Computed values

At the r2SCAN level, the point defect As<sub>i</sub> in rhombohedral Bi1 Lu1 O2 (R-3m) shows an E<sub>bind</sub> (single As interstitial) of -2.98 eV, an effective volume of one added arsenic atom of 20.8 Å³ and a net cell magnetic moment change ΔM for one added As atom of 0.00 Bohr magnetons.

According to r2SCAN, the point defect As<sub>i</sub> in hexagonal Mg5 Pr1 (P6/mmm) (remark: with the framework broken) has an E<sub>bind</sub> (single As interstitial) of 1.57 eV.

According to r2SCAN, the point defect As<sub>i</sub> in B1 InAs (remark: with the framework broken) has an E<sub>bind</sub> (single As interstitial) of -0.82 eV.